First-principles data

- low-density amorphous InGaZnO4 (4.75 g/cm³), Ga atom (bonded to 4 O; 3.16 Å from the defect) at an O vacancy (charge +2; the missing O was bonded to 1 In and 2 Ga; nearest metals In at 2.0 Å, Ga at 2.7 Å, Ga at 3.0 Å, Ga at 3.2 Å and Ga at 3.7 Å): r2SCAN (remark: not checked against measurements; a learned potential made the glass; includes a lasting rearrangement of the glass; without the cell's charged background, about 0.2 eV higher per unit of positive charge; with the core hole its sign may differ) initial-state chemical shift of the Ga 1s binding energy from its mean in the defect-free film -0.08 eV, Ga 1s binding energy shift in the initial-state approximation, relative to the same atom without the defect -0.07 eV